Simulation summary

antiperovskite La3InO by DFT (LDA) → atomic volume 25.0 Å^3/atom